DFT results

Task: estimate the rev-vdW-DF2 result for the decomposition of adsorbed SiIN(C(CH3)(NCH(CH3)2))(CH(CH3)2) to adsorbed SiN(C(CH3)(NCH(CH3)2))(CH(CH3)2) and an adsorbed iodine atom on the silicon-terminated (111) surface of NiSi2 (remark: this method missed its lab check).
Answer: activation barrier from the adsorbed reactant 0.31 eV

Task: estimate the r²SCAN+rVV10//rev-vdW-DF2 result for the reaction Ru(Me-amd)2* → Ru(Me-amd)* + Me-amd* on Ru(10-11) (Me-amd: N,N'-dimethylacetamidinate) (remark: the same calculation in rev-vdW-DF2 missed its lab check; a much lower path may exist; DFT didn't follow the whole path).
Answer: activation barrier from the adsorbed reactant 1.69 eV

Q: What does r²SCAN+rVV10//rev-vdW-DF2 give for CH3CH2CH2C* → CH3CH2CHC* + H* on Ir(111) (remark: the same calculation in rev-vdW-DF2 missed its lab check)?
A: The activation barrier from the adsorbed reactant is 0.64 eV.

Q: What does optB88-vdW//rev-vdW-DF2 give for the reaction Mo((CH3)3CN)2(C2H5)Cl* → Mo((CH3)3CN)2Cl* + C2H5* on Mo(110) (remark: the same calculation in rev-vdW-DF2 missed its lab check; a bond is so stretched that an adsorbate may be little more than its pieces; an earlier saddle may be higher)?
A: The activation barrier from the adsorbed reactant is 0.25 eV.

Task: estimate the rev-vdW-DF2 result for decomposition of surface-bound SiHCl to SiH* and Cl* on Ru/Si-terminated CsCl-type RuSi (110) (remark: this method missed its lab check; the saddle has no imaginary mode on a rigid slab).
Answer: activation barrier from the adsorbed reactant 0.55 eV

Task: estimate the optB88-vdW//rev-vdW-DF2 result for the elementary step CHCHNH* → CHCHN* + H* at the Al/Ni-terminated (110) surface of NiAl (remark: the same calculation in rev-vdW-DF2 missed its lab check).
Answer: activation barrier from the adsorbed reactant 1.40 eV

Q: What does r²SCAN+rVV10//rev-vdW-DF2 give for CH3CH2CH2CH* → CH3CH2CH2C* + H* on Rh(211) (remark: the same calculation in rev-vdW-DF2 missed its lab check; the slab's lower magnetic state isn't used)?
A: The activation barrier from the adsorbed reactant is 0.15 eV.

Q: What does rev-vdW-DF2 give for BHCl* → BCl* + H* on Co(0001) (remark: this method missed its lab check)?
A: The activation barrier from the adsorbed reactant is 0.05 eV.

Task: estimate the r²SCAN+rVV10//rev-vdW-DF2 result for SiH2Br_ads → SiHBr_ads + H_ads on silicon-terminated TaSi2(10-12) (remark: the same calculation in rev-vdW-DF2 missed its lab check; further bonds break past the saddle).
Answer: activation barrier from the adsorbed reactant 0.04 eV

Task: estimate the RPBE//rev-vdW-DF2 result for the reaction Mo((CH3)3CN)2(CH3NCH2)(N(CH3)2)* → Mo((CH3)3CN)2(N(CH3)2)* + CH3NCH2* on Si-terminated Mo3Si(110) (remark: the barrier may be too low, as DFT didn't follow the whole path).
Answer: activation barrier from the adsorbed reactant 0.30 eV

Task: estimate the r²SCAN+rVV10//rev-vdW-DF2 result for HCO* → CH* + O* on the Si-terminated tetragonal MoSi2(112) surface (remark: the same calculation in rev-vdW-DF2 missed its lab check).
Answer: activation barrier from the adsorbed reactant 0.94 eV

Q: What does r²SCAN+rVV10//rev-vdW-DF2 give for CH2C(O)CHC(CH2)O* dissociation into CH2CCHC(CH2)O* + O* on ScSi(010) (Sc/Si termination, c < a < b setting) (remark: the same calculation in rev-vdW-DF2 missed its lab check)?
A: The activation barrier from the adsorbed reactant is 1.86 eV.